r²SCAN gives KYC2O6 (C2/c) a potassium 3p occupation number per atom of 6.0, an occupied K 3p band centre relative to the VBM of -11.41 eV, an yttrium 4d occupation number per atom of 1.1, an occupied Y 4d band centre relative to the VBM of -4.07 eV, a carbon 2p occupation number per atom of 1.4 and an occupied C 2p band centre relative to the VBM of -5.94 eV.
r²SCAN predicts that ScRuRhGa (Pmmm) has a gallium 4s occupation number per atom of 1.1, a Ga 4s-band center vs. EF (occupied states) of -7.13 eV, a gallium 4p occupation number per atom of 2.2 and a Ga 4p-band center vs. EF (occupied states) of -3.16 eV.
r²SCAN gives VNb3S6 (P6322) a niobium 4d occupation number per atom of 4.2, a vanadium 3d occupation number per atom of 3.8, a V 3d-band center vs. EF (occupied states) of -2.66 eV, a sulfur 3p occupation number per atom of 4.5 and a S 3p-band center vs. EF (occupied states) of -4.59 eV.
r²SCAN gives SnCuNb (Pnma) a tin 5p occupation number per atom of 3.0 and a Sn 5p-band center vs. EF (occupied states) of -3.82 eV.
r²SCAN gives Sc6SbS4 (Cmcm) a scandium 3d occupation number per atom of 2.0, a Sc 3d-band center vs. EF (occupied states) of -2.87 eV, an antimony 5s occupation number per atom of 1.6, a Sb 5s-band center vs. EF (occupied states) of -10.22 eV, an antimony 5p occupation number per atom of 4.0 and a Sb 5p-band center vs. EF (occupied states) of -3.38 eV.
r²SCAN gives CuPd2Ni (Fm-3m) a nickel 3d occupation number per atom of 8.7, a Ni 3d-band center vs. EF (occupied states) of -1.91 eV, a palladium 4d occupation number per atom of 9.4, a Pd 4d-band center vs. EF (occupied states) of -2.96 eV, a copper 3d occupation number per atom of 9.8 and a Cu 3d-band center vs. EF (occupied states) of -2.25 eV.
r²SCAN+rVV10 gives BiIn3Te (P21/m) an indium 5s occupation number per atom of 1.5, an In 5s-band center vs. EF (occupied states) of -4.46 eV, an indium 5p occupation number per atom of 1.5, a bismuth 6s occupation number per atom of 1.7, a Bi 6s-band center vs. EF (occupied states) of -10.69 eV and a bismuth 6p occupation number per atom of 3.2.
r²SCAN gives Sr2CeO4 (Pbam) a cerium 5d occupation number per atom of 1.5, an occupied Ce 5d band centre relative to the VBM of -2.04 eV, a cerium 4f occupation number per atom of 0.9, an occupied Ce 4f band centre relative to the VBM of -0.76 eV, an oxygen 2p occupation number per atom of 5.0 and an occupied O 2p band centre relative to the VBM of -1.29 eV.
r²SCAN predicts that YAcO2Se (P4mm) has an oxygen 2p occupation number per atom of 4.8, an occupied O 2p band centre relative to the VBM of -2.54 eV, a selenium 4p occupation number per atom of 4.7 and an occupied Se 4p band centre relative to the VBM of -1.04 eV.
r²SCAN predicts that NpU3Li4S8 (R-3m) has a sulfur 3p occupation number per atom of 4.7 and a S 3p-band center vs. EF (occupied states) of -4.10 eV.
r²SCAN predicts that Ga2Zn4Ba (Cmmm) has a barium 5p occupation number per atom of 5.9, a Ba 5p-band center vs. EF (occupied states) of -13.41 eV, a zinc 3d occupation number per atom of 10, a Zn 3d-band center vs. EF (occupied states) of -7.63 eV, a gallium 4s occupation number per atom of 1.5 and a Ga 4s-band center vs. EF (occupied states) of -6.36 eV.
r²SCAN+rVV10 gives MgSr3I6Br2 (C2/m) an iodine 5p occupation number per atom of 5.7, an occupied I 5p band centre relative to the VBM of -1.24 eV, a bromine 4p occupation number per atom of 5.8 and an occupied Br 4p band centre relative to the VBM of -1.93 eV.